DFT results

DFT (PBE) predicts that Li₈TiGeO₈ (space group Amm2) (cell parameters taken from Li₈SiGeO₈) has a theoretical band gap of 4.66 eV.
PET-OMat-S (machine-learned potential) predicts that AgScF4 (space group P4/mmm) (at 16 GPa) has a mean atomic volume of 14.6 A^3/atom.